First-principles data

cubic LiYAuTl (space group F-43m) was studied in DFT-r2SCAN, where its crystal density equals 10.21 g/cc, its average nearest-neighbour interatomic distance equals 2.973 Å, its a-axis length equals 6.866 Å and its ⟨d⟩ from the Tl site to its 8 NNs equals 2.973 Å.
Within DFT-r2SCAN, HgZn4Se2Te3 (space group R3m) is found to have an a-axis length of 4.258 Å, a lattice parameter c of 52.52 Å, a crystal density of 6.058 g/cc, an average nearest-neighbour interatomic distance of 2.580 Å, a minimum first-shell distance around Se of 2.461 Å and a maximum first-shell bond length around selenium of 2.640 Å.
tetragonal HgZnSn2Bi4 (space group I-4) was studied in PET-OMAD-S (machine-learned potential), where its ΔHf equals 0.1 eV per atom.
Within DSH, monoclinic Au2In2Se3S (space group Pm) is found to have a calculated band gap Eg of 2.7 eV.
tetragonal TaNi6Cd (space group P4/mmm) (fixed TaNi6In cell) was studied in HISS+SOC, where its electronic DOS in a window of about ±0.2 eV centered on the Fermi energy equals 0.363 states/eV per atom.
Ba2Cu (space group I4/mmm) was studied in DFT-HSE06, where its electronic DOS in a window of about ±0.2 eV centered on the Fermi energy equals 0.834 states/eV per atom and its mean Fermi speed equals 4.401 10⁵ m/s.
Within DFT-HSE06, InAlS2 (space group P-1) is found to have a calculated band gap Eg of 0.9 eV.
Mn2OsSn (space group F-43m) was studied in DFT-r2SCAN, where its total magnetic moment per atom equals 2.0 Bohr magnetons per atom.